DFT results

| Formula | Symmetry | System | Method | Remark | Result |
|---|---|---|---|---|---|
| α-cristobalite SiO$_{2}$(101) with a single-silanol density of 4.9 nm⁻² | - | band of the twist of CH2 bonded to C and Mo (mixed with the rock of CH3 bonded to C; one mode per cell) at the reacting site after the step O-MoCl4* + BEt3 → O-MoEtCl3* + BEt2Cl (earlier: MoCl5 binds at O-H and loses Cl as HCl), 1.6 nm² surface cell | PBEsol | such values missed their lab check in r2SCAN+rVV10; the product may have lower forms | ω$_{harm}$ 841 1/cm |
| otherwise uncovered (110) surface of GaP | - | reaction C2H5* → H* + C2H4(g) (β-hydride elimination; the group's β H atom goes to a surface P atom that is bonded to its site) at two bonded surface atoms (Ga-C2H5 and bare P), 1.25 nm² supercell | HSE06-D3(BJ)//r2SCAN+rVV10 | not checked against measurements | ΔE to the non-interacting products (reaction energy) 1.26 eV; ΔE$_{r}$ to the adsorbed product state, prior to desorption 0.64 eV; energy required to desorb the gaseous product 0.62 eV |
| Au | Fm-3m | dissolved Co | optB86b-vdW on r2SCAN geometries | the same calculation in r2SCAN missed its lab check on differences between solutes | equilibrium vacancy-mechanism diffusion activation energy Q, measured from its lowest-energy site 1.37 eV |
| wurtzite AlN | - | pair made of a Hf dopant on an Al site and a Ca dopant on an Al site, charge +1, spin 1/2, about C1 symmetry, nucleus: Hf with 4 N at 1.98 to 2.05 Å, part of the defect, 4.74 Å from the atom with the most spin | r2SCAN on HSE06 geometries | the isotropic part lacks core polarization | isotropic component of the ¹⁷⁷Hf hyperfine tensor -0.01 MHz; axial part (A∥ − A$_{iso}$)/2 of the ¹⁷⁷Hf hyperfine tensor 0.03 MHz |
| zinc-blende CdTe | F$\bar{4}$3m | tellurium divacancy, charge 0, atom: Cd with 1 Cd at 2.75 Å and 2 Te at 2.99 Å, part of the defect | r2SCAN | - | QTAIM atomic charge of Cd in the ground state 0.27 e; Cd Bader charge variation ΔQ with respect to the perfect lattice -0.33 e |
| Bi diffusion along the coincidence interface of Cu(111) with bcc Ta(110) | - | matched at 14:10 surface cells, rotated by 10.2°, Ta strained by 3.1% and -2.7% | RPBE | the same calculation in r2SCAN missed its lab check; an idealized interface | migration energy of the Bi–vacancy pair on Cu sites along [$\bar{1}$01] 1.22 eV; migration energy of the Bi–vacancy pair on Cu sites along [1$\bar{2}$1] 1.22 eV |
| HfB2 | P6/mmm | Cr migration by the vacancy mechanism, on Hf's site, paired with a vacancy of Hf, rich limits set by the pure elements or spontaneous vacancies, ignoring other compounds | r2SCAN | this method missed its lab check; may not be converged with the cell's size; diffusion in real samples may be far faster | Hf-rich activation energy for diffusion via equilibrium vacancies 10.12 eV; B-rich activation energy for diffusion via equilibrium vacancies 6.91 eV |
| O vacancy with added NH near the interface of SiO2 on Si(001) (model 2) | - | 1.4 Å deep in a-SiO$_{2}$, measured from interface 1 | r2SCAN | one site in one model; not checked against measurements | dissociation energy into the defect plus a free NH radical (positive if bound), charge 0 conserved 5.83 eV; binding energy (positive if bound) relative to a free NH radical, Fermi level at the VBM of Si 5.83 eV; E$_{b}$ relative to an isolated NH radical (positive if bound), E$_{F}$ at midgap of Si 5.83 eV; energy to remove the bound NH as a free radical, with E$_{F}$ at the CBM of Si 5.83 eV |